Computed values

crystal & space group & system & observed & method & remark & result \\
\hline
potassium tantalate & Pm$\bar{3}$m & point defect As$_\text{Ta}$, As doping level: 25% & - & PBEsol & doubtful: two programs disagree under PBEsol & median ħω of optical transitions 6.082 eV \\
Zn$_7$AuPt$_2$ & P3m1 & - & - & HISS & - & N(E) within ~0.4 eV of E$_F$ 0.240 states/eV per atom \\
InPd$_2$Mg & P4/mmm & - & - & RPA@r²SCAN & doubtful: the cell and its end members may not have kept one structure & E$_{mix}$ (ref. Pd$_3$In and Mg$_3$In, both Pm$\bar{3}$m) -349.1 meV/atom \\
TaRuB & Pmma & Hf substituting for Ta (11-fold site), 1 in 12 & - & HSE06 & doubtful: the cell isn't fully relaxed & energy of substitution -0.99 eV \\
TlAgI$_2$ & I4/mcm & neutral point defect Li$_\text{i}$, cell size N$_{atoms}$ = 32 & - & r²SCAN & - & largest displacement of a host atom 1.619 Å \\
MnMg$_2$Cl$_6$ & - & neutral point defect Va$_\text{Cl}$ (next to 1 Mg and 2 Mn) in a sheet, cell size N$_{atoms}$ = 27 & - & r²SCAN & - & net μ$_{spin}$ per cell 14 μ_B; maximum local spin moment 4.571 μ_B \\
ZnHg$_4$CdS$_6$(010) slab & Cm & 18.4 Å thick & - & r²SCAN+SOC & doubtful: it includes the strain energy of another functional's geometry & γ$_{surf}$ 0.25 J/m2 \\
ZrTl$_2$Se$_3$ & P2$_1$/m & neutral point defect Ar$_\text{i}$, relative to the pure elements, supercell of 24 atoms & - & HSE06 & - & E$_{form}$ 2.00 eV \\
InHBr & C2/m & (001) surface, 4.5 Å film & - & rev-vdW-DF2 & - & γ$_{surf}$ 0.14 J/m2 \\
stannite copper cobalt germanium sulfide & - & point defect Al$_\text{Ge}$, 1 in every 4 substituted & - & PBEsol & not the ground state; doubtful: the moment doesn't fit the electron count, so bands are partly filled on this k-mesh & N(E) within ~0.4 eV of E$_F$ 0.477 states/eV per atom; spin polarization near E$_F$ -32.15 %; net μ$_{spin}$ per cell 11.19 μ_B; maximum local spin moment 1.947 μ_B \\
PdCa$_2$O$_4$ & Fd$\bar{3}$m & - & - & PBEsol & doubtful: the cell is unstable against strain in DFT & single-crystal elastic constant C11 -264.4 GPa; single-crystal elastic constant C12 304.8 GPa; single-crystal elastic constant C44 25.49 GPa \\
molybdenum trioxide-II & - & point defect Bi$_\text{Mo}$, 1 in every 8 substituted & undoped MoO3 (Pnma): optical gap = 3.05 eV (approximate) & HSE06 & - & calculated maximum gap around the Fermi energy 2.646 eV; calculated occupied-unoccupied gap 2.646 eV; net μ$_{spin}$ per cell 1 μ_B; maximum local spin moment 0.909 μ_B \\